Simulation summary

A neutral zinc-on-gallium antisite defect (Zn_Ga) in intermetallic Mg10Zn3Ga3 (space group P-62m) (32-atom supercell, referenced to the pure elements) was studied in PET-OMAD-S (machine-learned potential), where its E_form equals 0.21 eV. Neutral oxygen at an interstitial site (O_i) in In2NP (space group Cm) (36-atom supercell, referenced to the pure elements) was studied in PBEsol, where its E_form equals -1.53 eV. Within SCAN, a neutral Ga vacancy (site 2 of 3) in Ga3Al3PAs5 (space group P1) (24-atom cell, from the pure elements) (remark: doubtful: it includes the strain energy of another functional's geometry) is found to have an E_form of 3.51 eV. Within SevenNet-0 (machine-learned potential), a neutral Ar interstitial in SrSn2Te3 (space group Pmc21) (24-atom cell, from the pure elements) is found to have an E_form of 0.65 eV. Within PET-OMat-S (machine-learned potential), neutral nitrogen at an interstitial site (N_i) in sodium titanium oxide NaTi2O4 (space group Fd-3m) (28-atom supercell, referenced to the pure elements) is found to have an E_form of 2.54 eV. Within r2SCAN, a neutral I-on-Te antisite in BaTeI (space group C2/m) (30-atom cell, from the pure elements) is found to have an E_form of -0.25 eV. Within r2SCAN+rVV10, a neutral Zn vacancy (next to 5 Cu and 3 Ni) in NiCu2Zn3 (space group P-3m1) (36-atom cell, from the pure elements) (remark: doubtful) is found to have an E_form of 1.70 eV. Within PBEsol, a neutral germanium-on-gold antisite defect (Ge_Au) (4-fold site) in barium gold gallium germanide Ba2Au3Ga4Ge (space group P-4m2) (30-atom supercell, referenced to the pure elements) is found to have an E_form of 0.15 eV.